- α-cristobalite SiO2(101) with 4.9 single silanols per nm², reaction O-Co(iPr-amd)* + NH3 → O-Co(NH2)* + HiPr-amd (co-reactant's ligand exchange; following O-H* + Co(iPr-amd)2 → O-Co(iPr-amd)* + HiPr-amd; the grafted Co is bonded to one O and one OH of the surface; iPr-amd = N,N'-diisopropylacetamidinato), 1.63 nm² cell: r2SCAN+rVV10 (remark: the reference surface isn't in its lowest form; the reference surface relaxed to a lower form) interatomic distance of the newly created Co-N bond in the reaction product 1.81 angstrom